Calculated properties

an O vacancy in amorphous InGaZnO4 (cooled at 270 K/ps), 168-atom sample no. 8 by DD-PBE0 + transition-state theory with r2SCAN prefactors (remark: a learned potential made the glass; not checked against measurements; corrected for the glass's own relaxation) → common logarithm of the defect's diffusion coefficient in cm² s⁻¹, charge state +2, 100 °C -19.2, common logarithm of the defect's diffusion coefficient in cm² s⁻¹, charge state +2, 200 °C -15.6, common logarithm of the defect's diffusion coefficient in cm² s⁻¹, charge state +2, 300 °C -13.2, common logarithm of the defect's diffusion coefficient in cm² s⁻¹, charge state +2, 400 °C -11.6